Compound; Space group; Method; Bulk modulus B [GPa]
Ba2Fe2Ti4O13; #12; r²SCAN+U; 142
Zr4AuAs; #124; r²SCAN; 129
Sc3CoAl3Ge2; #189; r²SCAN; 110
Mg3AlB8; #191; r²SCAN; 165
Ba2P3; #14; r²SCAN+rVV10; 40
C14H8Se2; #14; r²SCAN+rVV10; 11
CaMnSi; #129; r²SCAN+rVV10; 60
YNi4Ga8; I4/mmm; r²SCAN; 131